compound & symmetry & case & functional & workfunction [eV] & observed \\
\hline
B20 RuGe & P213 & (001) surface, 4.9 Å film & DFT (LDA) & 4.97 & - \\
C49 TiSi2 & Cmcm & (001) surface, 3.5 Å film & DFT (LDA) & 4.54 & TiSi2 (Fddd): work function 3.95 eV \\
TaMo$_4$ & - & (0001) slab, about 14 Å thick ({111} on the underlying cubic axes), with W for the outermost Mo & DFT-PBEsol & 4.23 & - \\
Pt$_2$Pd$_4$GeSi$_2$ & Amm2, #38 & (110) face, 6.9 Å film & DFT-r2SCAN & 4.74 & - \\